Calculated properties

When gaseous BiH2Et is calculated with PBE0-D3(BJ), the R(Bi-H), central atom-ligand is 1.790 Å, the R(Bi-C), central atom-ligand is 2.263 Å, the partial charge on the central Bi from IAO population analysis is 0.41 e and the net Bader charge on the Bi center is 0.85 e.